[r2SCAN meta-GGA] Ca5In2P6 (Pbam), at 300 K: median group velocity of heat-carrying phonons along the direction of highest thermal conductivity = 2.0 km/s, median heat-carrier lifetime in the most thermally conductive direction = 6.6 ps
[r2SCAN + SOC] Ba3CaTa2O9 (P-3m1), holes: thermoelectric power at 600 K and a carrier density of 1e+18 cm⁻³ = 814 uV/K, thermoelectric power at 600 K and a carrier density of 1e+19 cm⁻³ = 616 uV/K, thermoelectric power at 600 K and a carrier density of 1e+20 cm⁻³ = 417 uV/K, thermoelectric power at 600 K and a carrier density of 1e+21 cm⁻³ = 219 uV/K
[r2SCAN+U and HSE06] Mg2VO2(BO3) (Pbam): largest ω_LO among the polar modes = 1371 cm⁻¹
[HSE06 hybrid DFT] AsBa2MgSb (Cmc2_1, orthorhombic): electronic dielectric constant = 8.30, refractive index = 2.88, birefringence = 0.083, R (below E_g) = 0.235, electronic polarizability α_e = 29.4 Å³ per formula unit